Calculated properties

r2SCAN+rVV10 with HSE06 band edges gives Pnma YF3(101) on Fd-3m Ge(111) a VBM of YF3 relative to Ge of -6.66 eV and a CBM of YF3 relative to Ge of 2.98 eV.
r²SCAN gives In3CdGeN5 (C222_1, orthorhombic) a D_calc of 6.84 g/cm^3, a ΔE vs. competing phases of 37 meV atom⁻¹ and an energy of cohesion of 3.68 eV per atom.
r2SCAN+rVV10 gives SrF2(110)/PrScO3(001) a work of separation W_sep of 0.949 J m⁻², a shortest film–substrate distance of 2.18 Å and an interface dipole of -1.64 eV.
r2SCAN+rVV10 gives Li2Se(110)/PbZrO3(100) a work of separation W_sep of 0.860 J m⁻², a shortest film–substrate distance of 1.82 Å and an interface dipole of 0.728 eV.
r²SCAN gives V8Nb3ZrB8C4 (Cmmm, orthorhombic) a theoretical energy gap of 0.00 eV.
r2SCAN+rVV10 predicts that Fm-3m Pt(111) on Cmcm ZrSi2(001), fit 4 has a work of separation W_sep of 4.50 J m⁻², a shortest film–substrate distance of 2.31 Å and a contact potential difference Φ(Pt) − Φ(ZrSi2) of 1.38 eV.
r2SCAN with hybrid band edges predicts that amorphous Al0.5Si0.5O0.7N0.7 on 4H-SiC (remark: a learned potential made the glass) has a VBM of 4H-SiC relative to Al0.5Si0.5O0.7N0.7 of 1.28 eV.
DD-r2SCANH with spin-orbit coupling predicts that Li3Ga3Te2S4 (I-42d) has a theoretical energy gap of 3.68 eV.
r2SCAN+rVV10 predicts that La2BiO2(101)/K3AuO(110) (remark: this method failed a lab check: work of separation) has a work of separation W_sep of 0.995 J m⁻².
r2SCAN+rVV10 gives Pnma CaSnO3(100) on I-42d CuInS2(110) a work of separation W_sep of 1.22 J m⁻², a shortest film–substrate distance of 2.14 Å and an interface dipole of -0.146 eV.
r2SCAN+rVV10 with HSE06 band edges predicts that R-3m BaGeF6(10-10) on Ia-3 In2O3(100) has a VBM of BaGeF6 relative to In2O3 of -3.30 eV and a CBM of BaGeF6 relative to In2O3 of 2.65 eV.
HSE06 with r2SCAN's spin-orbit shift gives Bi2Te2Se on GeH a theoretical bandgap of GeH of 1.95 eV.
r2SCAN+rVV10 gives Pm-3m BaZrO3(100) on P63/mmc LaSeF(10-10) a work of separation W_sep of 0.937 J m⁻², a shortest film–substrate distance of 2.39 Å and an interface dipole of -1.43 eV.
r2SCAN with HSE06 band edges predicts that the WSi2/GaP(110) interface (remark: this method failed a lab check: a barrier's change between two contacts on one III–V crystal; this method failed a lab check: a barrier's change between two nitrides or other such compounds on Si or Ge) has a φ_Bn of 1.14 eV and a φ_Bp of 1.09 eV.
HSE06 with r2SCAN's spin-orbit shift gives a vertical ZrSe2/MoSSe heterostructure of monolayers a theoretical bandgap of MoSSe of 1.94 eV and a theoretical bandgap of ZrSe2 of 1.08 eV.
r2SCAN+rVV10 gives CaF2(110)/Ag2MoO4(110) a work of separation W_sep of 0.667 J m⁻², a shortest film–substrate distance of 2.32 Å and an interface dipole of -1.11 eV.
r2SCAN+rVV10 gives Ta6CN2 (P-31m) a −ΔE for reaction with Mg(s) of 0.00 eV per Mg atom and a first-step mass gain due to Mg uptake of 0.0 %.
r2SCAN+rVV10 gives LuPd(100)/LiBr(100) a shortest film–substrate distance of 2.80 Å and an interface dipole of 0.933 eV.
r2SCAN+rVV10 gives Pm-3m SrMg(110) on Fd-3m ZnGa2O4(110) a shortest film–substrate distance of 1.98 Å and an interface dipole of -1.40 eV.
r²SCAN gives MoWB (Fmmm, orthorhombic) (partner: sapphire(0001)) a work of adhesion on sapphire(0001) (r2SCAN) of 1.25 J m⁻² and a wetting ratio W_a/W_c on α-Al₂O₃(0001) from the r2SCAN meta-GGA of 0.20.
r2SCAN with HSE06 band edges predicts that the Ba/BeTe(110) interface (remark: this method failed a lab check: a barrier's change between two contacts on one III–V crystal; this method failed a lab check: a barrier's change between two nitrides or other such compounds on Si or Ge) has a φ_Bn of 0.984 eV and a φ_Bp of 1.42 eV.
r²SCAN predicts that Pt2Mg3Nd (P6/mmm, hexagonal) has a volume of 20.2 Å³ per atom.
r2SCAN+rVV10 predicts that Th(111)/CaTa4O11(11-20) has a shortest film–substrate distance of 2.23 Å and an interface dipole of -0.809 eV.
r2SCAN+rVV10 predicts that LiF(100)/Pb2ZrTiO6(110) [perovskite (100)] has a work of separation W_sep of 1.28 J m⁻², a shortest film–substrate distance of 2.11 Å and an interface dipole of -0.190 eV.